Computed values

| compound | space group | system | method | result |
|---|---|---|---|---|
| (100)-oriented intermetallic ZrNbRh6 surface | Fm-3m | - | r²SCAN | surface energy γ 2.64 J/m^2 |
| Zr2Ge (zirconium germanide) | I4/mcm | (211) face | r²SCAN | workfunction 4.03 eV |
| CdMoO2(PO4) | P21/c | - | r2SCAN+rVV10 | modulus of rigidity 51 GPa; Young's modulus (Y) 134 GPa |
| CdIn2GeN4 | I-42m | temperature: 300, mass of: N, mass: 100.0 | Boltzmann equation in r2SCAN+rVV10, with N's mass set to 100 | wave-like tunneling fraction of the lattice thermal conductivity at 300 K from the Boltzmann transport equation in r2SCAN with the mass of one element altered 0.54 %; four-phonon contribution to the total scattering rate of heat-carrying phonons at 300 K with one element's mass modified (BTE, r2SCAN) 5.6 %; phonon MFP at 50% κL accumulation at 300 K from the r2SCAN BTE with the atomic mass of one element modified 125.7 nm; lattice thermal conductivity along the a axis at 300 K from the Boltzmann transport equation in r2SCAN with the atomic mass of one element changed 22.22 W/m·K; r2SCAN lattice thermal conductivity κ_lat in the b direction at 300 K from the Boltzmann transport equation with one element's mass altered 22.22 W/m·K; r²SCAN Boltzmann transport lattice thermal conductivity κ_lat along c at 300 K with an artificial mass for one element 21.74 W/m·K |